DFT results

r²SCAN+rVV10 gives Ac1 Pd1 Sb1 (F-43m) a Pd d bandwidth W_d (middle 80% of filled states) of 2.15 eV.